formula, symmetry, case, method, remark, result
D1a WNi₄, -, +2% uniaxial strain along [100], optB88-vdW, -, DOS within ~0.2 eV of E_F 0.896 states/eV per atom
CsCaP, P4/nmm, -1% biaxial strain in the (001) plane, optB88-vdW, -, elastic strain energy 1.014 meV/atom; mean biaxial stress (tension positive) -0.486 GPa
γ-indium monoselenide, -, -0.8% uniaxial strain along [11-20], LDA, -, volume 28 Å³/atom
K4CuP2S8, P-1, -, LDA, -, largest single-site spin moment (m_max) 0.325 μB
MoPAs, Cmc2₁, -, MACE-MPA-0 (machine-learned potential), -, B_0 152 GPa
Hf2Zr3NbN6, P-62m, -, SCAN, -, volume 12 Å³/atom
La₆Zr₃O₂, I4/mmm, -, r²SCAN, -, frequency of the lowest Γ-point optical mode (negative values denote imaginary frequencies) -34.68 1/cm
BaAuCd₃, I4mm, -, PET-OMat-S (machine-learned potential), -, B_0 43 GPa
Mg2CdZnTe3Se, Pmm2, -, PBEsol, -, m_e* 0.13 m₀
Si₂SeO₃, C2, -, PBEsol, -, hole effective mass (harmonic mean over directions) 2.202 m₀; Hill shear modulus 27.06 GPa; E_Hill 61.30 GPa; frequency of the highest optical mode at Γ in the computed cell 1038 1/cm; Poisson's ratio from the Hill-averaged bulk and shear moduli 0.133; polycrystalline longitudinal sound velocity 4.707 km/s
Ag₂Al₂SeS₃, C2, -, PBEsol, without LO-TO splitting, top zone-centre optical mode 431 1/cm
AuC₄N₃, Ima2, -, r²SCAN+D3(BJ), doubtful: it relaxed to a cell whose proportions differ from the given one's by over 8%, hole effective mass (harmonic mean over directions) 1.631 m₀
Cu2Ga3, P-3m1, -, r²SCAN+SOC, -, DOS within ~0.2 eV of E_F 0.357 states/eV per atom
Ir2AuZn3, P4/mmm, -, WC, -, DOS within ~0.2 eV of E_F 0.283 states/eV per atom
Ni₂Ga₂Al, P3̄m1, -, r²SCAN, -, DOS within ~0.2 eV of E_F 0.244 states/eV per atom
TiAl₂Si, I4̄m2, on the lattice of ZrAl2Si, r²SCAN, -, "DOS within ~0.2 eV of E_F 0.265 states/eV per atom; mean Fermi velocity ⟨v_F⟩ 2.874 10⁵ m/s; ω_p (basal plane) 2.174 eV; bulk resistivity × MFP, basal plane 36.08 10⁻¹⁶ Ω m²"